{"compound": "Si₀.₅Ge₀.₅(100) carrying OH on the Si and H on the Ge of each dimer, alternately on either side of the row", "system": "reaction O-H* + Hf(NMe2)4 → O-Hf(NMe2)3* + HNMe2 (Hf(NMe2)4 = tetrakis(dimethylamido)hafnium), surface cell area 1.22 nm²", "method": "r2SCAN+rVV10", "remark": "one random arrangement of the alloy", "bond distance of the new Hf-O bond in the final state [Å]": 1.98}
{"compound": "clean (100) surface of TiN", "system": "reaction RuCpEt(CO)2 → Ru(C5H5)(CO)2* + Et* (RuCpEt(CO)2 = dicarbonyl(cyclopentadienyl)(ethyl)ruthenium) at a full inhibitor layer of aniline (bound by aniline → C6H6N* + ½ H2; 4.5 per nm²), less one molecule per cell,, surface cell area 1.78 nm², p = 10 Pa", "method": "transition-state theory on optB88-vdW//r2SCAN+rVV10", "remark": "not checked against measurements; with estimated vibrations", "activation energy for reaction out of the adsorbed state from the Arrhenius equation at 250 °C [eV]": 1.44, "decadic logarithm of the rate coefficient in s⁻¹ for reaction out of the adsorbed state at 250 °C": 1.0, "log10 of the back-reaction rate constant in s⁻¹ at 250 °C": 10.8, "log10 of the site-normalized forward reaction rate in s⁻¹ at 250 °C, treating the reaction as irreversible": -3.9}
{"compound": "amorphous MoO₃ with 4.1 × 10¹⁴ OH/cm² (model of Mo native oxide)", "system": "tetrakis(dimethylamido)hafnium adsorbed on a full inhibitor layer of butylphosphonic acid (bound by BuPO3H2 + OH* → PC4H10O3* + H2O; 3.4 per nm²), surface cell area 1.46 nm²", "method": "transition-state theory on r2SCAN+rVV10", "remark": "not checked against measurements; its electronic state is in doubt; one patch of a glass that a learned potential made; with estimated vibrations", "Arrhenius Ea for molecular desorption at 250 °C [eV]": 1.23, "log10(A_des / s⁻¹) for molecular desorption at 250 °C": 20.4, "log10 of the molecular desorption rate constant in s⁻¹ at 150 °C": 5.8, "log10 of the molecular desorption rate constant in s⁻¹ at 250 °C": 8.6, "log10 of the molecular desorption rate constant in s⁻¹ at 350 °C": 10.5}
{"compound": "pristine Ru(0001)", "system": "reaction [C8H17O3P]H* + HfCp(NMe2)3 → [C8H17O3P]Hf(C5H5)(NMe2)2* + HNMe2 (HfCp(NMe2)3 = (cyclopentadienyl)tris(dimethylamido)hafnium) at a full inhibitor layer of octylphosphonic acid (bound by OctPO3H2 → PC8H18O3* + ½ H2; 5.7 per nm²), less one molecule per cell,, surface cell area 1.57 nm², p = 10 Pa", "method": "transition-state theory on optB88-vdW//r2SCAN+rVV10", "remark": "not checked against measurements; from a constrained structure, not a true saddle; the final products' energy is unknown; the reference layer relaxed to a lower form; with estimated vibrations", "lg(r_net / s⁻¹) per site, competing pathways excluded, T = 150 °C": -79.1, "lg(r_net / s⁻¹) per site, competing pathways excluded, T = 250 °C": -65.3, "lg(r_net / s⁻¹) per site, competing pathways excluded, T = 350 °C": -55.9}
{"compound": "amorphous Al₂O₃ with 7.2 OH/nm²", "system": "reaction O-[C3H9Si]* + ZnEt2 → O-ZnEt* + [C3H9Si]Et (ZnEt2 = diethylzinc) at a full inhibitor layer of (dimethylamino)trimethylsilane (bound by SiMe3(NMe2) + H* → SiC3H9* + C2H7N; 2.7 per nm²), less one molecule per cell,, surface cell area 1.11 nm², p = 10 Pa", "method": "transition-state theory on rev-vdW-DF2//r2SCAN+rVV10", "remark": "not checked against measurements; one patch of a glass that a learned potential made; the slab has a lower form; with estimated vibrations", "decadic logarithm of the rate coefficient in s⁻¹ for reaction out of the adsorbed state at 250 °C": -9.8}
{"compound": "pristine Mo(110)", "system": "reaction Mo(CO)6 → Mo(CO)5* + CO* at a full inhibitor layer of (dimethylamino)dimethyl(octyl)silane (bound by SiMe2(nOct)(NMe2) → SiC12H28N* + ½ H2; 2.6 per nm²), surface cell area 1.54 nm², p = 10 Pa", "method": "transition-state theory on rev-vdW-DF2//r2SCAN+rVV10", "remark": "not checked against measurements; from a constrained structure, not a true saddle; other bonds change too; the inhibitors move aside, over an unknown barrier; the top may be a constrained point on the way into the layer; with estimated vibrations", "decadic logarithm of the rate coefficient in s⁻¹ for reaction out of the adsorbed state at 250 °C": -22.6}
{"compound": "pristine W(110)", "system": "bis(diethylamino)silane adsorbed on a full inhibitor layer of butanethiol (bound by BuSH → C4H9S* + ½ H2; 6.1 per nm²), surface cell area 1.48 nm²", "method": "r2SCAN+rVV10", "shortest H(molecule)–H(inhibitor) distance [Å]": 2.25, "height of the precursor Si atom above the topmost heavy atom of the undisturbed layer [Å]": 5.0, "Bader charge of the adsorbate [e]": 0.00}
{"compound": "amorphous SiO₂ with 4.1 OH/nm²", "system": "trihydrido(trimethylamine)aluminium adsorbed on a full inhibitor layer of (dimethylamino)trimethylsilane (bound by SiMe3(NMe2) + H* → SiC3H9* + C2H7N; 2.8 per nm²), surface cell area 1.45 nm², p = 10 Pa", "method": "transition-state theory on r2SCAN+rVV10", "remark": "not checked against measurements; one patch of a glass that a learned potential made; the slab has a lower form; with estimated vibrations", "log10(equilibrium coverage) of the molecularly adsorbed species at 250 °C, as a fraction of sites and with reactions neglected": -9.0}
{"compound": "wurtzite CoO(0001) with 5.7 bridging OH per nm² (a model of cobalt's native oxide)", "system": "H2 adsorbed on a full inhibitor layer of 3-hexyne (bound by hexyne + H* → C6H11*; 2.8 per nm²), 1.40 nm² cell", "method": "transition-state theory on rev-vdW-DF2//r2SCAN+rVV10", "remark": "r2SCAN+rVV10 missed its lab check on layers' densities and losses; this method nearly closes the oxide's gap", "log10 of the molecular desorption rate constant in s⁻¹ at 150 °C": 11.5, "log10 of the molecular desorption rate constant in s⁻¹ at 250 °C": 11.4, "log10 of the molecular desorption rate constant in s⁻¹ at 350 °C": 11.3, "log10 of the molecular desorption rate constant in s⁻¹ at 450 °C": 11.3}
{"compound": "clean NiSi(010) facet (space group No. 62 in the Pnma setting, shortest lattice vector b)", "system": "reaction MoO2Cl2 → MoO2Cl2* (between the inhibitors) at a full inhibitor layer of butanethiol (bound by BuSH → C4H9S* + H*; 4.4 per nm²), less one molecule per cell,, surface cell area 1.13 nm², p = 10 Pa", "method": "transition-state theory on optB88-vdW//r2SCAN+rVV10", "remark": "not checked against measurements; from a constrained structure, not a true saddle; other bonds change too; the reference layer relaxed to a lower form; the slab has a lower form; the top may be a constrained point on the way into the layer; with estimated vibrations", "lg(r_net / s⁻¹) per site, competing pathways excluded, T = 250 °C": 1.8, "lg(r_net / s⁻¹) per site, competing pathways excluded, T = 400 °C": 0.7, "lg(r_net / s⁻¹) per site, competing pathways excluded, T = 550 °C": -2.0}
{"compound": "hydroxylated monoclinic ZrO₂ (1̄11) surface with a bridging OH density of 4.5 nm⁻²", "system": "reaction O-H* + MoO2Cl2 → O-MoO2Cl* + HCl at a full inhibitor layer of butanethiol (bound by BuSH + OH* → C4H9S* + H2O; 3.0 per nm²), surface cell area 1.33 nm², p = 10 Pa", "method": "transition-state theory on r2SCAN+rVV10", "remark": "not checked against measurements; from a constrained structure, not a true saddle; the products lie above the transition state; with estimated vibrations", "activation energy for reaction out of the adsorbed state from the Arrhenius equation at 400 °C [eV]": 1.21, "decadic logarithm of the rate coefficient in s⁻¹ for reaction out of the adsorbed state at 400 °C": 4.1, "log10 of the probability of reaction per gas-surface collision at 400 °C": -0.1}
{"compound": "Si(100)-(2×1), with one H on each dimer atom, carrying the product of Mo(MeCp)(CO)2(NO) → Mo(MeCp)(CO)(NO)* + CO", "system": "H2 adsorbed, 1.18 nm² cell", "method": "optB88-vdW//r2SCAN+rVV10", "remark": "not checked against measurements", "adsorption energy for molecular (undissociated) adsorption, negative if favorable [eV]": -0.10}
{"compound": "distorted bare cubic TaN(100) surface", "system": "reaction butanal → C4H7O* + H* (by C-H scission, on the surface's metal atoms), surface cell area 1.54 nm²", "method": "r2SCAN+rVV10", "remark": "not checked against measurements; a structure isn't fully relaxed; the ideal slab's distortion is peculiar to this cell", "reaction energy from the separated reactants to the adsorbed products [eV]": -2.38}
{"compound": "clean (110) surface of NiAl", "system": "reaction HfCl4 → HfCl3* + Cl* at a full inhibitor layer of butanethiol (bound by BuSH → C4H9S* + ½ H2; 6.5 per nm²), less one molecule per cell,, surface cell area 0.92 nm²", "method": "r2SCAN+rVV10", "remark": "not checked against measurements; the reference layer relaxed to a lower form", "apparent activation energy relative to the separated reactants [eV]": 1.00, "barrier height measured from the adsorbed state [eV]": 1.38, "ΔETS, inhibited minus uninhibited surface, each at its best site [eV]": 2.17, "reaction energy from the separated reactants to the adsorbed products [eV]": -0.34}
{"compound": "amorphous HfO₂ with 6.7 OH/nm²", "system": "tetrakis(dimethylamido)hafnium adsorbed on a full inhibitor layer of (dimethylamino)dimethyl(3,3,3-trifluoropropyl)silane (bound by SiMe2(C2H4CF3)(NMe2) + H* → SiC5H10F3* + C2H7N; 1.7 per nm²), surface cell area 1.19 nm², p = 10 Pa", "method": "transition-state theory on HSE06-D3(BJ)//r2SCAN+rVV10", "remark": "not checked against measurements; one patch of a glass that a learned potential made; with estimated vibrations", "log10(equilibrium coverage) of the molecularly adsorbed species at 250 °C, as a fraction of sites and with reactions neglected": -8.0}
{"compound": "bare Co(0001)", "system": "reaction CoCp2 → C10H9Co* + H* (by C-H scission; CoCp2 = bis(cyclopentadienyl)cobalt) at a full inhibitor layer of acetic acid (bound by AcOH → C2H3O2* + ½ H2; 6.8 per nm²), 1.47 nm² cell", "method": "optB88-vdW//r2SCAN+rVV10", "remark": "not checked against measurements; the inhibitors move aside, over an unknown barrier", "reaction energy from the separated reactants to the adsorbed products [eV]": 1.64}